[r2SCAN] Zr4GaSi (I422): lattice constant a = 6.662 Å, lattice constant c = 5.375 Å
[r2SCAN+D3(BJ)] ICl (Cmcm, orthorhombic), point defect Te_I, substituted fraction x = 1/16: lattice constant a = 6.816 Å, lattice constant b = 4.853 Å, lattice constant c = 8.339 Å, mean distance from the doped site to its 2 nearest neighbours = 2.577 Å, change in volume per atom = -0.601 %
[r2SCAN] ScCaSe2 (P4/nmm, tetragonal): lattice constant a = 4.016 Å, lattice constant c = 11.40 Å
[r2SCAN] Ga2InTi5 (I4/mcm, tetragonal): lattice constant a = 6.913 Å, lattice constant c = 11.53 Å